{"compound": "As2 S1 Te2", "space_group": "P-1", "method": "rVV10", "volume [Å3/atom]": 29}
{"compound": "Br2 Cs1", "space_group": "I4/mmm", "system": "(1 1 0) facet, 6.9 Å thick film", "method": "WC", "surface formation energy [J/m²]": 0.1}